Calculated properties

Within HSE06 on r2SCAN geometries, a Ga atom (bonded to 5 O; 2.97 Å from the defect) at interstitial H (charge -1; as a hydroxyl; nearest metals Zn at 2.3 Å, Zn at 2.4 Å, Ga at 3.0 Å, In at 3.0 Å and Zn at 3.0 Å) in InGaZnO4 (amorphous, low density, 5.53 g/cm³) (remark: such values missed their lab check; a learned potential made the glass; metals trap two of the electrons, and in HSE06 such forms are almost never as stable as charge +1; includes a lasting rearrangement of the glass) is found to have a quadrupole coupling C_Q of ⁷¹Ga of -18.5 MHz.
Within LAK on r2SCAN geometries, a Ga atom (bonded to 4 O; 3.79 Å from the defect) at interstitial H (charge -1; as a hydroxyl; nearest metals In at 2.5 Å, Zn at 2.6 Å, Ga at 2.6 Å, In at 2.6 Å and In at 3.0 Å) in amorphous mixed oxide of indium, gallium and zinc in the atomic proportions 2:1:1 (remark: such values missed their lab check; a learned potential made the glass; it may ionize in a larger cell; metals trap two of the electrons, and in HSE06 such forms are almost never as stable as charge +1; includes a lasting rearrangement of the glass) is found to have a quadrupole coupling C_Q of ⁷¹Ga of 7.7 MHz.
A Ga atom (bonded to 4 O; 3.90 Å from the defect) at interstitial H (charge +1; as a hydroxyl; nearest metals Zn at 2.5 Å, Zn at 2.6 Å, In at 2.7 Å, In at 3.0 Å and Zn at 3.3 Å) in amorphous mixed oxide of indium, gallium and zinc in the atomic proportions 5:1:6 was studied in r²SCAN (remark: such values missed their lab check; a learned potential made the glass; the sign means little, as η is near 1), where its quadrupole coupling C_Q of ⁷¹Ga equals 18.5 MHz and its field-gradient asymmetry η equals 0.92.
Within r²SCAN, a Ga atom (bonded to 5 O; 3.48 Å from the defect) at an O vacancy holding one H (charge -1; as H on metal; the missing O was bonded to 3 Ga; nearest metals Ga at 1.1 Å, Ga at 1.6 Å, Ga at 2.5 Å, Ga at 3.1 Å and Ga at 3.4 Å) in amorphous Ga2O3 (remark: such values missed their lab check; a learned potential made the glass; metals trap two of the electrons, and in HSE06 such forms are almost never as stable as charge +1) is found to have a quadrupole coupling C_Q of ⁷¹Ga of 13.8 MHz and a field-gradient asymmetry η of 0.45.
Within HSE06 on r2SCAN geometries, a Ga atom (bonded to 4 O; 3.93 Å from the defect) at an O vacancy holding one H (charge -1; as H on metal; the missing O was bonded to 3 Ga; nearest metals Ga at 1.6 Å, Ga at 1.8 Å, Ga at 2.1 Å, Ga at 3.4 Å and Ga at 3.6 Å) in amorphous mixed oxide of indium, gallium and zinc in the atomic proportions 1:3:2 (remark: such values missed their lab check; a learned potential made the glass; metals trap two of the electrons, and in HSE06 such forms are almost never as stable as charge +1) is found to have a quadrupole coupling C_Q of ⁷¹Ga of 13.3 MHz.
Within r²SCAN, a Ga atom (bonded to 5 O at 1.88 to 2.03 Å) in amorphous mixed oxide of indium, gallium and zinc in the atomic proportions 2:3:1 (sample 1, generated by quenching, no defect introduced) (remark: such values missed their lab check; a learned potential made the glass; the sign means little, as η is near 1) is found to have a quadrupole coupling C_Q of ⁷¹Ga of 11.0 MHz and a field-gradient asymmetry η of 0.93.
A Ga atom (bonded to 4 O; 3.52 Å from the defect) at an O vacancy holding two H (charge 0; as two H on metals; the missing O was bonded to 4 Zn; nearest metals Zn at 1.7 Å, Zn at 1.8 Å, Zn at 2.8 Å, Zn at 2.9 Å and Zn at 3.7 Å) in amorphous ternary oxide containing gallium and zinc in a mole ratio of 1 to 5 was studied in r²SCAN (remark: such values missed their lab check; a learned potential made the glass; the sign means little, as η is near 1), where its quadrupole coupling C_Q of ⁷¹Ga equals -12.7 MHz and its field-gradient asymmetry η equals 0.96.
Within r²SCAN, a Ga atom (bonded to 4 O; 3.31 Å from the defect) at interstitial H (charge -1; as H on metal; nearest metals Ga at 1.6 Å, Ga at 2.1 Å, Ga at 2.9 Å, Zn at 3.1 Å and Zn at 3.2 Å) in amorphous Ga-Zn oxide (Ga:Zn = 2:1) (remark: such values missed their lab check; a learned potential made the glass; usually not the lowest form at this charge; includes a lasting rearrangement of the glass) is found to have a quadrupole coupling C_Q of ⁷¹Ga of 16.6 MHz and a field-gradient asymmetry η of 0.41.